First-principles data

We ran r²SCAN, against HSE06's band edges on interstitial H in Ag20Ge10OS20 (P-1) and found that its defect donor level below the conduction band edge is 0.51 eV, its trap depth of the deepest defect level, relative to the nearest band edge is 0.51 eV, its acceptor level above the VBM is 1.15 eV and its formation energy of H_i⁺ at the VBM is 0.42 eV. We ran r²SCAN, against HSE06's band edges on the H interstitial in monoclinic TiSi₅O₁₂ (C2) and found that its defect donor level below the conduction band edge is 1.73 eV, its trap depth of the deepest defect level, relative to the nearest band edge is 1.73 eV, its acceptor level above the VBM is 4.95 eV and its E_f(H_i⁺) at the VBM referenced to H₂(g) is -2.45 eV. We ran r²SCAN+rVV10, against HSE06's band edges on interstitial H in Zn3BeTe4 (P63mc) and found that its defect donor level below the conduction band edge is 1.87 eV, its acceptor level above the VBM is 0.76 eV, its trap depth of the deepest defect level, relative to the nearest band edge is 0.76 eV and its formation energy of H_i⁺ at the VBM is 1.43 eV. When interstitial H in CuMg2InTe4 (I-42m) is calculated with r²SCAN, against HSE06's band edges, the defect donor level below the conduction band edge is 0.77 eV, the acceptor level above the VBM is 0.99 eV, the trap depth of the deepest defect level, relative to the nearest band edge is 0.77 eV and the E_f(H_i⁺) at the VBM referenced to H₂(g) is 0.86 eV. We ran r²SCAN, against HSE06's band edges on the H interstitial in monoclinic Cs₃AsO (Cm) and found that its defect donor level below the conduction band edge is 0.32 eV, its acceptor level above the VBM is 0.79 eV, its trap depth of the deepest defect level, relative to the nearest band edge is 0.32 eV and its formation energy of H_i⁺ at the VBM is -0.04 eV. When interstitial F in chalcopyrite BeSiN2 (I-42d) is calculated with r²SCAN, against HSE06's band edges, the defect donor level below the conduction band edge is 2.78 eV, the acceptor level above the VBM is 2.09 eV and the trap depth of the deepest defect level, relative to the nearest band edge is 2.09 eV. We ran r²SCAN, against HSE06's band edges on the H interstitial in monoclinic barium calcium tin telluride Ba₂CaSnTe₄ (P2/m) and found that its defect donor level below the conduction band edge is 1.27 eV, its acceptor level above the VBM is 0.85 eV, its trap depth of the deepest defect level, relative to the nearest band edge is 0.85 eV and its E_f(H_i⁺) at the VBM referenced to H₂(g) is 0.85 eV. When the H interstitial in trigonal sodium rhodium sulfide NaRhS₂ (P3̄m1) is calculated with r²SCAN, against HSE06's band edges, the defect donor level below the conduction band edge is 0.88 eV, the acceptor level above the VBM is 1.59 eV, the trap depth of the deepest defect level, relative to the nearest band edge is 0.88 eV and the E_f(H_i⁺) at the VBM referenced to H₂(g) is 0.85 eV.